Computed values

We ran MVS on InAl3Sb4 (I-42m) (+2% biaxial strain in the (100) plane) and found that its computed VBM–CBM gap is 1.54 eV.
We ran DD-RSH-CAM+SOC on thallium cadmium zinc fluoride (Tl2CdZnF6) (P4/mmm) and found that its computed VBM–CBM gap is 6.43 eV.
When TaMnIr2 (I-4m2) is calculated with rMS-RPBEl (remark: not the ground state), the computed VBM–CBM gap is 0.00 eV.
When Ga2In5As2Sb5 (R3m) is calculated with HSE06, the computed VBM–CBM gap is 0.00 eV.
We ran M06-SX on MgHgZnTe3 (Pmm2) and found that its computed VBM–CBM gap is 1.61 eV.
When ordered Ba0.5Ca0.5Au (P4/mmm) is calculated with PBEsol, the computed VBM–CBM gap is 0.00 eV.
When iridium nickel germanide (IrNiGe4) (P4/mmm) is calculated with LDA (VWN), the computed VBM–CBM gap is 0.00 eV.
We ran PBEsol+D3(BJ) on NaPN2 (Fd-3m) and found that its computed VBM–CBM gap is 0.32 eV.
We ran HSE06 on Mg2Zn2S3Te (Amm2) (at 2 GPa) and found that its computed VBM–CBM gap is 2.04 eV.
We ran HSE06 on intermetallic RuCuTi2 (Fm-3m) and found that its computed VBM–CBM gap is 0.00 eV.
We ran SG4 on niobium hafnium carbide (NbHf5C6) (P-3m1) and found that its computed VBM–CBM gap is 0.00 eV.
When intermetallic V4FeW3 (Im-3m) (+5.4% shear strain between [110] and [001]) is calculated with PBEsol, the computed VBM–CBM gap is 0.00 eV.